Simulation summary

Q: What does DFT (r2SCAN) give for the (210) surface of MnSn (Pnma)?
A: The surface formation energy is 0.65 J/m^2.

Q: What does DFT (r2SCAN) give for the (010) surface of GaMg11S4Se8 (#1) (remark: may be polar)?
A: The surface formation energy is 0.55 J/m^2.

Task: estimate the DFT (r2SCAN) result for the (20-1) surface of Ga2(NH2)F5 (C2) (remark: may be polar).
Answer: surface formation energy 1.23 J/m^2

Task: estimate the DFT (r2SCAN) result for the (110) surface of chalcopyrite MgSiAs2 (I-42d).
Answer: surface formation energy 0.73 J/m^2

Q: What does r2SCAN+rVV10 give for the (001) surface of Ge24MoNaSn6Te32 (#8)?
A: The surface formation energy is 0.36 J/m^2.

Task: estimate the r2SCAN+rVV10 result for the (010) surface of Ni12In6TaTe12 (P21) (no spin).
Answer: surface formation energy 0.41 J/m^2

Task: estimate the DFT (r2SCAN) result for the (101) surface of BiO4Sc (#13).
Answer: surface formation energy 1.06 J/m^2

Task: estimate the DFT (r2SCAN) result for the (001) surface of N3NiZr2 (#11) (remark: may be polar).
Answer: surface formation energy 1.34 J/m^2

Task: estimate the DFT (r2SCAN) result for the (10-10) surface of CaCu5-type Cu5Y (#191).
Answer: surface formation energy 1.49 J/m^2

Task: estimate the r2SCAN+U result for the (210) surface of KMnO4 (Pnma) (no spin).
Answer: surface formation energy 0.15 J/m^2

Q: What does DFT (r2SCAN) give for the (11-20) surface of Mo2Tc2Ti3 (#166)?
A: The surface formation energy is 2.69 J/m^2.

Task: estimate the DFT (r2SCAN) result for the (013) surface of Mg5Nb4O15 (#1).
Answer: surface formation energy 1.10 J/m^2